LaN₃Zn₃ in P6₃/mmc
functional: r²SCAN
a: 3.496 Å
unit-cell parameter c: 17.64 Å

BCPdY, (100)-oriented film, about 9 Å thick (on the ordered crystal's own axes)
functional: HSE06
theoretical electronic band gap: 0.00 eV

rock-salt InN, Cd atom occupying an In lattice site, 1 in 16
functional: r2SCAN+rVV10
substitution energy E_sub: 1.62 eV

PTeU in I4/mmm
functional: GGA-PBEsol
average DOS within approximately ±0.4 eV of the Fermi level: 2.010 states/eV per atom
spin polarisation of the electronic states near the Fermi level: 62.58 %
largest single-site spin moment (m_max): 1.319 Bohr magnetons
observed: ordered moment 1.4 μB (UGeTe type, for U)

AuGa₂Pt, (110)-oriented film, about 9 Å thick (on the ordered crystal's own axes)
functional: HSE06
work function Φ: 4.21 eV

AgPt in R3̄m, (101̄1)-oriented surface, 9.6 Å film
functional: PET-OMat-S (machine-learned potential)
surface energy σ: 1.12 J/m^2

Fe₄Ni₃Pt in P4/mmm, neutral Ni antisite on the Fe site, 32-atom cell
functional: r²SCAN
average outward displacement of the defect's nearest neighbors: -0.021 Å
largest displacement of a host atom: 0.027 Å

Bi₃K₄S₄SbSe₄ in Cm
functional: r2SCAN0
theoretical electronic band gap: 2.44 eV

Ga₃Y₄Zn in Imm2, (0 1 0)-oriented surface, 4.3 Å film
functional: GGA-PBEsol
average DOS within approximately ±0.2 eV of the Fermi level: 1.023 states/eV per atom

CuTaZn₂ in Cmmm
functional: BEEF-vdW
average DOS within approximately ±0.4 eV of the Fermi level: 0.390 states/eV per atom

CrO₅P in P4/n
functional: r2SCAN+rVV10
mean atomic volume: 10.9 Å3/atom

MoMnAs in F-43m
functional: PET-OMat-S (machine-learned potential)
longitudinal sound speed in the polycrystalline material: 5.926 km s⁻¹
polycrystalline transverse sound velocity: 3.238 km s⁻¹
Debye temperature from elastic constants: 435.4 K

Ta3WSe8 in Cm, sheet, 1 layer
functional: r²SCAN
average DOS within approximately ±0.2 eV of the Fermi level: 0.436 states/eV per atom

Ag₉Cu in P4/mmm, (1 0 1)-oriented surface, 11.3 Å film
functional: LDA
average DOS within approximately ±0.2 eV of the Fermi level: 0.282 states/eV per atom

SSe₄Sr₅ in I4/mmm, (1 0 0)-oriented surface, 6.5 Å film
functional: HSE06
theoretical electronic band gap: 1.84 eV

Br₃RbV in P6₃/mmc
functional: r²SCAN
net magnetic moment μ: 0.60 μB per atom